With harmonic transition-state theory on optB88-vdW//rev-vdW-DF2, we obtain for Ta(CH3)F4(a) + H(a) → TaF4(a) + CH4(a) on Al3Ta(110) (Al-terminated) (remark: the same calculation in rev-vdW-DF2 missed its lab check on barriers) a base-10 logarithm of the per-site reverse rate constant in s⁻¹ at 300 °C and unit coverages of 0.0. With harmonic transition-state theory on r2SCAN+rVV10//rev-vdW-DF2, we obtain for the dissociation step Mo(NH3)Cl5(ad) → MoCl5(ad) + NH3(ad) on β-Mo2N(001) with mixed Mo/N termination (remark: the same calculation in rev-vdW-DF2 missed its lab check on barriers; may include the slab's own magnetism; the program warned about an electronic state; only an estimate, as no saddle converged) a base-10 logarithm of the per-site reverse rate constant in s⁻¹ at 300 °C and unit coverages of -9.3. With harmonic transition-state theory on RPBE//rev-vdW-DF2, we obtain for SiH3CH3(ads) → CH3(ads) + SiH3(ads) on mixed-terminated (Ni/Si) NiSi(111) a base-10 logarithm of the per-site reverse rate constant in s⁻¹ at 300 °C and unit coverages of -11.0 and a log10 of the reactive sticking coefficient at 300 °C of -17.9. With harmonic transition-state theory on rev-vdW-DF2, we obtain for *SiH4 → *SiH3 + *H on Mo(110) predosed with bromine to 6.2 atoms nm⁻² (periodic surface cell of 1.12 square nanometres) (remark: this method missed its lab check on clean surfaces' barriers; an adsorbed state may be short-lived) a base-10 logarithm of the per-site reverse rate constant in s⁻¹ at 300 °C and unit coverages of 5.9. Calculations on the reaction H2* → 2 H* on Rh(111) precovered with 3.0 CH2CHCH2 per nm² (1.01 nm² cell) with harmonic transition-state theory on RPBE//rev-vdW-DF2 yield a base-10 logarithm of the per-site reverse rate constant in s⁻¹ at 300 °C and unit coverages of 6.9 and a log10 of the reactive uptake coefficient at 300 °C, excluding site blocking by the layer of -2.9. With harmonic transition-state theory on RPBE//rev-vdW-DF2, we obtain for SiH2OC(CF3)(CHC(CF3)(O))* → SiHOC(CF3)(CHC(CF3)(O))* + H* on Ir(111) (remark: no saddle was found on the path) a base-10 logarithm of the per-site reverse rate constant in s⁻¹ at 300 °C and unit coverages of 6.3. Calculations on the dissociation of adsorbed AlBr3 into adsorbed AlBr2 and Br on W(110) with harmonic transition-state theory on optB88-vdW//rev-vdW-DF2 (remark: the same calculation in rev-vdW-DF2 missed its lab check on barriers; a bond is so stretched that an adsorbate may be little more than its pieces) yield a base-10 logarithm of the per-site reverse rate constant in s⁻¹ at 300 °C and unit coverages of 6.6. Calculations on *TaCl4 → *TaCl3 + *Cl on TaSi2(10-12) (Si-terminated) with harmonic transition-state theory on RPBE//rev-vdW-DF2 (remark: the surface itself rearranges) yield a base-10 logarithm of the per-site reverse rate constant in s⁻¹ at 300 °C and unit coverages of 6.2. With harmonic transition-state theory on RPBE//rev-vdW-DF2, we obtain for the surface step COH(ads) → OH(ads) + C(ads) on C54-phase TiSi2(111) with Si termination (remark: the surface itself rearranges) a base-10 logarithm of the per-site reverse rate constant in s⁻¹ at 300 °C and unit coverages of -2.2. Calculations on BBB(a) → B2(a) + B(a) on the Si-terminated (112) face of the tetragonal polymorph of MoSi2 with harmonic transition-state theory on RPBE//rev-vdW-DF2 (remark: the surface itself rearranges; an adsorbed atom has sunk below the surface; the saddle has no imaginary mode on a rigid slab; the barrier may be too low, as DFT didn't follow the whole path) yield a base-10 logarithm of the per-site reverse rate constant in s⁻¹ at 300 °C and unit coverages of 6.4. Calculations on dissociation of adsorbed CO2 into adsorbed CO and an adsorbed O atom on Ni-terminated δ-Ni2Si(100) (axes b < a < c) with harmonic transition-state theory on RPBE//rev-vdW-DF2 yield a base-10 logarithm of the per-site reverse rate constant in s⁻¹ at 300 °C and unit coverages of -1.3 and a log10 of the reactive sticking coefficient at 300 °C of -9.9. Calculations on the reaction H2O* + O* → 2 OH* on Si-terminated Mo3Si(110) with harmonic transition-state theory on RPBE//rev-vdW-DF2 yield a base-10 logarithm of the per-site reverse rate constant in s⁻¹ at 300 °C and unit coverages of 6.6. With harmonic transition-state theory on RPBE//rev-vdW-DF2, we obtain for the reaction CCCHCC* → CHCC* + C2* on Sc/Si-terminated ScSi(010) (axes c < a < b) (remark: the program warned about an electronic state) a base-10 logarithm of the per-site reverse rate constant in s⁻¹ at 300 °C and unit coverages of 0.0. Calculations on the splitting of Al(CH3)3Br* into Al(CH3)2Br* and CH3* on the Al3Ti(110) surface with aluminum as the outermost layer with harmonic transition-state theory on rev-vdW-DF2 (remark: this method missed its lab check on barriers; an adsorbate has partly split; only an estimate, as no saddle converged; further bonds break past the saddle) yield a base-10 logarithm of the per-site reverse rate constant in s⁻¹ at 300 °C and unit coverages of 6.3. Calculations on the splitting of SiI2OH* into SiI2* and OH* on the tetragonal WSi2(112) surface with silicon as the outermost layer with harmonic transition-state theory on RPBE//rev-vdW-DF2 (remark: a pose with a barely broken bond is lower; no saddle, as the path falls straight to the products) yield a base-10 logarithm of the per-site reverse rate constant in s⁻¹ at 300 °C and unit coverages of 8.6. With harmonic transition-state theory on optB88-vdW//rev-vdW-DF2, we obtain for the reaction CH2C(CH)C(CH2)CH2* → CH2C(CH2)C(CH)CH* + H* on Ru/Si-terminated CsCl-type RuSi(110) (remark: the same calculation in rev-vdW-DF2 missed its lab check on barriers; the surface itself rearranges) a base-10 logarithm of the per-site reverse rate constant in s⁻¹ at 300 °C and unit coverages of 5.6. Calculations on AlClI3* → AlI3* + Cl* on the Al-terminated θ-CuAl2(001) surface with harmonic transition-state theory on rev-vdW-DF2 (remark: this method missed its lab check on barriers; no saddle was found on the path) yield a base-10 logarithm of the per-site reverse rate constant in s⁻¹ at 300 °C and unit coverages of 11.0. Calculations on the dissociation of adsorbed SiO into adsorbed O and Si on the Si-terminated PtSi(011) surface (lattice parameters b < a < c) with harmonic transition-state theory on rev-vdW-DF2 (remark: this method missed its lab check on barriers; the surface itself rearranges) yield a base-10 logarithm of the per-site reverse rate constant in s⁻¹ at 300 °C and unit coverages of 11.4. With harmonic transition-state theory on RPBE//rev-vdW-DF2, we obtain for the reaction C6H6* → CHCHCHCHCHCH* on Co(0001) a log10 kb(300 °C) in s⁻¹, backward reaction of 10.2 and a log10 of the reactive sticking coefficient at 300 °C of -14.4. With harmonic transition-state theory on RPBE//rev-vdW-DF2, we obtain for Ti(NH3)Cl3(ads) → TiCl3(ads) + NH3(ads) on mixed-terminated (N/Ti) TiN(100) (remark: a lower minimum than the products' lies just after the saddle) a base-10 logarithm of the per-site reverse rate constant in s⁻¹ at 300 °C and unit coverages of 10.3. Calculations on Ir(CH2CHCH2)3* + H* -> Ir(CH2CHCH2)2* + CH3CHCH2* on Al/Ir-terminated IrAl (110) with harmonic transition-state theory on rev-vdW-DF2 (remark: this method missed its lab check on barriers; a bond is so stretched that an adsorbate may be little more than its pieces; only an estimate, as no saddle converged) yield a base-10 logarithm of the per-site reverse rate constant in s⁻¹ at 300 °C and unit coverages of -15.9. Calculations on the reaction Ru(tmm)(CO)2* → Ru(tmm)(CO)* + CO* on Al-terminated RuAl(100) (tmm: trimethylenemethane) with harmonic transition-state theory on optB88-vdW//rev-vdW-DF2 (remark: the same calculation in rev-vdW-DF2 missed its lab check on barriers; the barrier may be far too high, as the path may not begin at the reactant's lowest pose) yield a base-10 logarithm of the per-site reverse rate constant in s⁻¹ at 300 °C and unit coverages of 9.9. With harmonic transition-state theory on r2SCAN+rVV10//rev-vdW-DF2, we obtain for the reaction SiH2I* → SiH2* + I* on Si-terminated NbSi2(10-12) (remark: the same calculation in rev-vdW-DF2 missed its lab check on barriers; the saddle has no imaginary mode on a rigid slab) a base-10 logarithm of the per-site reverse rate constant in s⁻¹ at 300 °C and unit coverages of 7.2. With harmonic transition-state theory on RPBE//rev-vdW-DF2, we obtain for Co(tmeda)Cl2* + AlI3* → Co(tmeda)Cl* + AlClI3* on the Al/Co-terminated CoAl(110) surface (tmeda: tetramethylethylenediamine) (remark: only an estimate, as no saddle converged; further bonds break past the saddle) a base-10 logarithm of the per-site reverse rate constant in s⁻¹ at 300 °C and unit coverages of 9.5. With harmonic transition-state theory on RPBE//rev-vdW-DF2, we obtain for the dissociation of adsorbed CH3N(CH3)CH2C(CH3)(O)O into adsorbed CH3N(CH3)CH2C(CH3)O and O on Cu(111) (remark: a lower minimum than the products' lies just after the saddle) a base-10 logarithm of the per-site reverse rate constant in s⁻¹ at 300 °C and unit coverages of 10.2. With harmonic transition-state theory on RPBE//rev-vdW-DF2, we obtain for the reaction Al(CH3CH(CH2)CH3)3* + RhF6* → Al(CH3CH(CH2)CH3)3F* + RhF5* on Al/Rh-terminated RhAl(110) (remark: no saddle, as the path falls straight to the products; further bonds break past the saddle) a base-10 logarithm of the per-site reverse rate constant in s⁻¹ at 300 °C and unit coverages of -21.4. With harmonic transition-state theory on optB88-vdW//rev-vdW-DF2, we obtain for the reaction Co(CH2CHCH2)(CO)3* → Co(CH2CHCH2)(CO)2* + CO* on Co/Si-terminated CoSi(100) precovered with 3.8 CO per nm² (periodic surface cell of 1.56 square nanometres) (remark: the same calculation in rev-vdW-DF2 missed its lab check on clean surfaces' barriers; an adsorbed state may be short-lived; the barrier may be too high, as the path starts above the reactants' lowest state; an earlier saddle may be higher) a base-10 logarithm of the per-site reverse rate constant in s⁻¹ at 300 °C and unit coverages of -6.6.